Computed values

Within DFT (PBEsol), Ga4BSb5 (Imm2, no. 44) is found to have a Hill-averaged shear modulus G_H of 35.55 GPa, a polycrystalline Young's modulus (Hill) of 88.45 GPa, a VRH Poisson's ratio of 0.244, an empirically estimated Vickers hardness of 5.368 GPa, a v_L (polycrystal) of 4.283 km s⁻¹ and a transverse wave speed c_T in a polycrystalline solid of 2.493 km s⁻¹.
Within MACE-MPA-0 (machine-learned potential), Hg2CdMgS4 (Cm, no. 8) is found to have a Hill-averaged shear modulus G_H of 15.77 GPa, a polycrystalline Young's modulus (Hill) of 42.87 GPa, a VRH Poisson's ratio of 0.359, a v_L (polycrystal) of 3.670 km s⁻¹, a transverse wave speed c_T in a polycrystalline solid of 1.720 km s⁻¹ and a θ_D from elastic constants of 194.7 K.